Q: What does r²SCAN give for FePtMn2Ni4 (space group Amm2) (remark: doubtful: it includes the strain energy of another functional's geometry)?
A: The FePtNi6–FePtMn6 mixing energy (P-6m2 endmembers as reference) is -298.2 meV per atom.